Computed values

Task: estimate the r²SCAN+SOC result for Bi2AsTe in #166 (remark: doubtful: it includes the strain energy of another functional's geometry).
Answer: ΔH_f 0.0 eV atom⁻¹

Q: What does TM give for YScIr6B in #216?
A: The density of electronic states g(E) within roughly 0.4 eV on either side of the Fermi level is 0.483 states/eV per atom.

Task: estimate the PET-OMat-S (machine-learned potential) result for Fe4Pt2Pd2Ni in #12 (remark: without LO-TO splitting).
Answer: highest optical phonon frequency at Γ 231 cm-1

Q: What does rev-vdW-DF2 give for a (1 1 0) slab of KNa2Sb in #225 (5.4 Å film) (remark: doubtful: it includes the strain energy of another functional's geometry)?
A: The surface energy γ is 0.3 J m⁻².

Q: What does PBEsol give for a (11-20) slab of CsScCdCl6 in #149 (6.7 Å film)?
A: The surface energy γ is 0.2 J m⁻².

Q: What does r²SCAN+D3(BJ)-ATM give for ZrBrCl in #11?
A: The direction-averaged hole mass m_h (harmonic mean) is 0.908 mₑ.

Task: estimate the PBEsol result for Ti2FeCoSb2 in R3m.
Answer: B_0 149 GPa

Q: What does r²SCAN+rVV10 give for S substituting for Cl (SCl) (site 4 of 4) in W2NCl8 in #2 (1 in 24)?
A: The substitution energy is 1.1 eV.

Q: What does r²SCAN+D3(BJ)-ATM give for a two-dimensional (2D) nanosheet of ZrTi2Se6 in #12 (2 layers)?
A: The CBM depth below vacuum is 5.5 eV.

Task: estimate the r²SCAN+D3(BJ) result for a neutral Ti interstitial (Ti_i) in Zr2TiGeO8 in #21 (48-atom cell, from the pure elements).
Answer: formation enthalpy 0.5 eV

Task: estimate the rev-vdW-DF2 result for Pb2GeBr6 in #162.
Answer: effective mass of electrons 0.38 mₑ

Task: estimate the LDA result for a thin (001)-oriented layer of RhSb (about 10 Å thick, with As for the outermost Sb) (remark: doubtful).
Answer: density of electronic states g(E) within roughly 0.2 eV on either side of the Fermi level 0.522 states/eV per atom